Simulation summary

Compound; Case; Method; Remark; Principal ¹⁷O hyperfine value (smallest in size) [MHz]; Principal ¹⁷O hyperfine value (middle in size) [MHz]; Principal ¹⁷O hyperfine value (largest in size) [MHz]; Core-polarization part of the isotropic ¹⁷O hyperfine coupling [MHz]
low quartz (silicon dioxide); H–Ge defect pair (H_{i}–Ge_{Si}), charge 0, spin 1/2, about C1 symmetry, nucleus: O with 1 Si at 1.62 Å and 1 Ge at 1.80 Å, 1.8 Å from the atom with the most spin; HSE06; this charge is never the stable one; -38.2; -38.9; -96.0; 14.8